| Compound | Symmetry | Case | Functional | Remark | Result |
|---|---|---|---|---|---|
| hexagonal AlN (aluminium nitride) | No. 186 | O_N at the perfect basal screw dislocation, Burgers vector 1/3⟨11-20⟩, line along ⟨11-20⟩, core structure: shuffle set, in the middle of a six-membered ring, one defect per 12.4 Å of line | r2SCAN | not checked against measurements | (+1/0) transition level above the bulk valence band maximum for the defect at the dislocation core 3.35 eV; (0/-1) transition level above the bulk valence band maximum for the defect at the dislocation core 3.65 eV; charge transition level ε(+1/-1) in the bulk, relative to the VBM 4.62 eV |
| lattice diffusion of Ni in fcc Rh | - | - | RPBE | the same calculation in r2SCAN missed its lab check | substitutional nickel energy relative to the most stable nickel state there 0.00 eV; relative energy of the substitutional Ni–vacancy pair on Rh sites, referenced to the most stable Ni state there 1.68 eV |
| cubic gallium monoarsenide | - | substitutional palladium impurity at the gallium site, charge 0, spin 3/2, about Td symmetry, nucleus: Ga with 4 As at 2.45 to 2.46 Å, 3.99 Å from the atom with the most spin, mean of 12 alike | HSE06 | the ground state is unsure; the isotropic part lacks core polarization | principal value of A(⁶⁹Ga) closest to zero 5.01 MHz; ⁶⁹Ga principal hyperfine coupling constant (second largest in magnitude) 5.52 MHz; principal value of A(⁶⁹Ga) with the greatest magnitude 11.3 MHz |
| ClO⁻ oxidation of the Si–H bond in Si(OSiH3)2(SiH3)-H in water (cluster model of native oxide on Si) | - | with 3 extra water molecules treated explicitly, 1 mol L⁻¹ etchant, oxidation via a multistep mechanism | ωB97M-V/C-PCM//B3LYP-D4 | this method missed its lab check; only the oxidant's O transfer was searched, and its Cl transfer may be much faster | activation free energy at 25 °C (largest rise from the reactants or any earlier minimum) 65.5 kJ mol⁻¹; common logarithm of the transition-state theory (TST) rate per bond per second in 1 molar etchant at 25 °C 1.3 |